Computed values

rev-vdW-DF2 predicts that Ir(111) with adsorbed CCHCHCHCC has a shortest bond from adsorbate C to surface Ir of 1.99 Å, a longest C-C bond length within the adsorbate of 1.42 Å and a C-H bond length within the adsorbate of 1.09 Å.